First-principles data

rhombohedral Ni$_{12}$In$_{10}$SnBi$_{3}$ in R3m, (0001)-oriented surface, slab: large by the study of adsorption in BEEF-vdW (on RPBE's structures) => BEEF-vdW ensemble uncertainty in the C adsorption energy 0.32 eV, Bayesian error estimate for the CH$_{3}$ adsorption energy (BEEF-vdW) 0.13 eV, BEEF-vdW error estimate for the adsorption energy of C relative to that of CH$_{3}$ 0.35 eV
monoclinic PtTi$_{15}$O$_{32}$ in C2, neutral oxygen vacancy, O-rich by DFT-r2SCAN => E$_{f}$ 2.8 eV
orthorhombic BaHgS$_{2}$ in Pmc2$_{1}$, neutral mercury vacancy, Hg-rich by r2SCAN+rVV10 => E$_{f}$ 2.0 eV
M-type GdTaO4 in C2/c by DFT-r2SCAN => ρ 8.81 g/cm^3, formation energy ΔE$_{cp}$ relative to the most competing phases 6 meV atom⁻¹, energy of cohesion 7.37 eV/atom
monoclinic FeRuIrGe in P2$_{1}$/m by DFT-r2SCAN => cell volume per atom 14 Å^3/atom
tetragonal ordered Mg$_{0.5}$Hg$_{0.5}$S in I-42d, (102)-oriented surface by DFT-r2SCAN => surface energy σ 0.5 J/m^2
monoclinic ZnBeAlPN$_{4}$ in Pc, (010)-oriented surface by DFT-r2SCAN => surface energy σ 1.8 J/m^2
triclinic MoGa$_{6}$Al$_{7}$Sb$_{6}$As$_{7}$O in P1 by r2SCAN+rVV10 (remark: the magnetic order is undecided) => energy by which FM order is favored over the best competing order -1 meV per magnetic atom
cubic Sr$_{7}$PbS$_{8}$ in Fm-3m by r2SCAN+rVV10 => bulk modulus 55 GPa
hexagonal La$_{5}$Bi$_{3}$ in P6$_{3}$/mcm, (10-12)-oriented surface by r2SCAN+rVV10 => vacuum work function 3.0 eV
monoclinic Sr$_{4}$BiO$_{7}$ in P2$_{1}$ by DFT-HSE06 => calculated minimum vertical gap between the valence and conduction bands 2.41 eV
monoclinic NaLiMgSiTe$_{4}$ in Pc by DFT-HSE06 => calculated energy gap 2.6 eV
triclinic sodium tetrasilicate (Na$_{2}$Si$_{4}$O$_{9}$) in P-1 by r2SCAN+rVV10 => ΔH$_{f}$ -2.8 eV/atom
cubic LaPt$_{4}$In in F-43m, face: (1 0 0) by r2SCAN, with faces that a learned potential relaxed and DFT didn't => nanoparticle formation energy ΔE$_{f}$ at a size of 5 nm, using slab models relaxed only with a machine-learned interatomic potential -0.637 eV/atom
triclinic Ca$_{5}$Zn$_{3}$Ge$_{4}$O$_{16}$ in P-1 by DFT-r2SCAN => ΔH$_{f}$ -2.4 eV/atom
triclinic Tl$_{13}$Sb$_{5}$O$_{2}$ in P-1 by DFT-r2SCAN => ΔH$_{f}$ -0.3 eV/atom